Simulation summary

Q: What does r2SCAN+rVV10 give for vanadium on the Hf site in 1T-hafnium disulfide?
A: The d_min(V–S), q = +1 is 2.25 Å, the distance of the V atom from the lattice site, charge +1 is 0.31 Å, the d_min(V–S), q = 0 is 2.30 Å, the distance of the V atom from the lattice site, charge 0 is 0.13 Å, the d_min(V–S), q = -1 is 2.46 Å and the distance of the V atom from the lattice site, charge -1 is 0.01 Å.